DFT results

low-density a-InGaZnO₄ (ρ = 5.53 g/cm³), O atom (bonded to 2 In and 1 Zn at 1.79 to 2.12 Å), pristine structure from quench run 3
functional: DFT-r2SCAN
remark: such values missed their lab check; a learned potential made the glass
electric quadrupole coupling constant C_Q of the O-17 nucleus: 4.84 MHz
EFG asymmetry parameter η: 0.10

amorphous oxide with a metal composition of In:Ga:Zn = 3:1:1, O atom (bonded to 3 In and 1 Ga; to 2 In and 2 Zn without the defect; 3.56 Å from the defect) at interstitial H (charge -1; as a hydroxyl; nearest metals In at 2.5 Å, In at 2.6 Å, In at 2.7 Å, Zn at 2.8 Å and In at 2.8 Å)
functional: DFT-r2SCAN
remark: such values missed their lab check; a learned potential made the glass; metals trap two of the electrons, and in HSE06 such forms are almost never as stable as charge +1; includes a lasting rearrangement of the glass
electric quadrupole coupling constant C_Q of the O-17 nucleus: -2.10 MHz
EFG asymmetry parameter η: 0.13

indium gallium oxide (amorphous, 1 In per 2 Ga), O atom (bonded to 1 In and 2 Ga; 3.78 Å from the defect) at an O vacancy (charge +2; the missing O was bonded to 1 In and 2 Ga; nearest metals Ga at 1.8 Å, Ga at 2.2 Å, In at 2.7 Å, Ga at 3.5 Å and Ga at 3.5 Å)
functional: LAK on r2SCAN geometries
remark: such values missed their lab check; a learned potential made the glass; includes a lasting rearrangement of the glass
electric quadrupole coupling constant C_Q of the O-17 nucleus: -4.55 MHz

amorphous In-Ga-Zn oxide (In:Ga:Zn = 1:1:4), O atom (bonded to 4 Zn; to 3 Zn without the defect; 2.50 Å from the defect) at interstitial H (charge -1; as H on metal; nearest metals Zn at 1.7 Å, In at 1.9 Å, Zn at 2.5 Å, In at 2.9 Å and Zn at 3.2 Å)
functional: HSE06 on r2SCAN geometries
remark: such values missed their lab check; a learned potential made the glass; usually not the lowest form at this charge
electric quadrupole coupling constant C_Q of the O-17 nucleus: 4.04 MHz

amorphous oxide with a metal composition of In:Ga:Zn = 1:1:2, O atom (bonded to 1 In, 1 Ga and 2 Zn; 3.87 Å from the defect) at interstitial H (charge -1; as H on metal; nearest metals Zn at 1.7 Å, In at 1.9 Å, Zn at 2.7 Å, Ga at 2.9 Å and Zn at 3.4 Å)
functional: DFT-r2SCAN
remark: such values missed their lab check; a learned potential made the glass; usually not the lowest form at this charge; includes a lasting rearrangement of the glass
electric quadrupole coupling constant C_Q of the O-17 nucleus: -2.65 MHz
EFG asymmetry parameter η: 0.77

amorphous Ga-Zn oxide (Ga:Zn = 1:5), O atom (bonded to 1 Ga and 2 Zn; 2.90 Å from the defect) (the lower in coupling of 2 such) at an O vacancy holding one H (charge -1; as H on metal; the missing O was bonded to 1 Ga and 2 Zn; nearest metals Zn at 1.8 Å, Zn at 2.1 Å, Zn at 2.7 Å, Zn at 2.7 Å and Ga at 2.9 Å)
functional: HSE06 on r2SCAN geometries
remark: such values missed their lab check; a learned potential made the glass; metals trap two of the electrons, and in HSE06 such forms are almost never as stable as charge +1
electric quadrupole coupling constant C_Q of the O-17 nucleus: 4.02 MHz

amorphous oxide with a metal composition of In:Ga:Zn = 1:3:2, O atom (bonded to 1 In, 1 Ga and 2 Zn; to 2 Ga and 1 Zn without the defect; 3.49 Å from the defect) at an O vacancy holding one H (charge -1; as H on metal; the missing O was bonded to 1 In, 1 Ga and 1 Zn; nearest metals Zn at 1.8 Å, In at 2.3 Å, Ga at 2.8 Å, Zn at 3.2 Å and Ga at 3.5 Å)
functional: DFT-r2SCAN
remark: such values missed their lab check; a learned potential made the glass; metals trap two of the electrons, and in HSE06 such forms are almost never as stable as charge +1; includes a lasting rearrangement of the glass; the sign means little, as η is near 1
electric quadrupole coupling constant C_Q of the O-17 nucleus: 3.22 MHz
EFG asymmetry parameter η: 0.95

amorphous oxide with a metal composition of In:Ga:Zn = 1:3:6, O atom (of a hydroxyl; neighbours Zn at 2.04 Å (which has 5 O), Zn at 2.05 Å (4 O), Ga at 2.11 Å (5 O); H at 0.974 Å; 0.97 Å from the defect) at interstitial H (charge -1; as a hydroxyl; nearest metals Zn at 2.5 Å, Zn at 2.6 Å, Zn at 2.7 Å, Ga at 2.8 Å and Ga at 2.8 Å)
functional: LAK on r2SCAN geometries
remark: such values missed their lab check; a learned potential made the glass; metals trap two of the electrons, and in HSE06 such forms are almost never as stable as charge +1
electric quadrupole coupling constant C_Q of the O-17 nucleus: -6.17 MHz
EFG asymmetry parameter η: 0.38

indium zinc oxide (amorphous, 2 In per 1 Zn), O atom (bonded to 4 In; 3.08 Å from the defect) at an O vacancy holding two H (charge 0; as two H on metals; the missing O was bonded to 4 In; nearest metals In at 2.1 Å, In at 2.2 Å, In at 2.7 Å, In at 3.0 Å and In at 3.5 Å)
functional: DFT-r2SCAN
remark: such values missed their lab check; a learned potential made the glass; the structure isn't a minimum in HSE06
electric quadrupole coupling constant C_Q of the O-17 nucleus: -2.18 MHz
EFG asymmetry parameter η: 0.47

amorphous oxide with a metal composition of In:Ga:Zn = 3:1:2, O atom (bonded to 1 In, 1 Ga and 1 Zn; 3.71 Å from the defect) at interstitial H (charge +1; as a hydroxyl; nearest metals Zn at 2.5 Å, In at 2.7 Å, Ga at 2.8 Å, Ga at 3.0 Å and In at 3.1 Å)
functional: HSE06 on r2SCAN geometries
remark: such values missed their lab check; a learned potential made the glass; the structure isn't a minimum in HSE06
electric quadrupole coupling constant C_Q of the O-17 nucleus: 5.77 MHz

amorphous In-Ga-Zn oxide (In:Ga:Zn = 4:2:3), O atom (bonded to 2 In and 2 Zn; 2.51 Å from the defect) at interstitial H (charge +1; as a hydroxyl; nearest metals Ga at 2.4 Å, Zn at 2.5 Å, In at 2.5 Å, Zn at 2.7 Å and In at 2.7 Å)
functional: DFT-r2SCAN
remark: such values missed their lab check; a learned potential made the glass
electric quadrupole coupling constant C_Q of the O-17 nucleus: -1.49 MHz
EFG asymmetry parameter η: 0.75

amorphous oxide with a metal composition of In:Ga:Zn = 5:1:3, O atom (bonded to 3 In and 1 Zn; 2.68 Å from the defect) at an O vacancy holding one H (charge +1; as H on metal; the missing O was bonded to 3 In and 1 Zn; nearest metals Zn at 1.6 Å, In at 2.1 Å, In at 2.6 Å, Zn at 3.0 Å and In at 3.0 Å)
functional: DFT-r2SCAN
remark: such values missed their lab check; a learned potential made the glass
electric quadrupole coupling constant C_Q of the O-17 nucleus: 1.71 MHz
EFG asymmetry parameter η: 0.67

indium gallium oxide (amorphous, 1 In per 1 Ga), O atom (bonded to 3 In and 1 Ga; 2.54 Å from the defect) at interstitial H (charge -1; as a hydroxyl; nearest metals In at 2.6 Å, In at 2.7 Å, Ga at 2.8 Å, In at 2.8 Å and In at 3.0 Å)
functional: LAK on r2SCAN geometries
remark: such values missed their lab check; a learned potential made the glass; the structure isn't a minimum in HSE06; metals trap two of the electrons, and in HSE06 such forms are almost never as stable as charge +1; includes a lasting rearrangement of the glass
electric quadrupole coupling constant C_Q of the O-17 nucleus: -2.03 MHz

amorphous oxide with a metal composition of In:Ga:Zn = 10:1:1, O atom (bonded to 3 In; to 3 In and 1 Zn without the defect; 1.62 Å from the defect) at an O vacancy (charge +2; the missing O was bonded to 3 In; nearest metals In at 2.3 Å, In at 2.3 Å, In at 2.5 Å, In at 3.1 Å and In at 3.2 Å)
functional: DFT-r2SCAN
remark: such values missed their lab check; a learned potential made the glass; the sign means little, as η is near 1
electric quadrupole coupling constant C_Q of the O-17 nucleus: 3.98 MHz
EFG asymmetry parameter η: 0.94

amorphous oxide with a metal composition of In:Ga:Zn = 5:1:6, O atom (bonded to 2 In and 2 Zn; 3.88 Å from the defect) at an O vacancy (charge 0; the missing O was bonded to 2 In and 2 Zn; nearest metals Zn at 2.1 Å, In at 2.3 Å, Zn at 2.3 Å, In at 2.5 Å and Zn at 2.9 Å)
functional: LAK on r2SCAN geometries
remark: such values missed their lab check; a learned potential made the glass; it may ionize in a larger cell
electric quadrupole coupling constant C_Q of the O-17 nucleus: 2.69 MHz

amorphous oxide with a metal composition of In:Ga:Zn = 2:1:1, O atom (bonded to 2 In and 1 Ga at 1.92 to 2.11 Å), pristine structure from quench run 4
functional: DFT-r2SCAN
remark: such values missed their lab check; a learned potential made the glass
electric quadrupole coupling constant C_Q of the O-17 nucleus: 4.62 MHz
EFG asymmetry parameter η: 0.46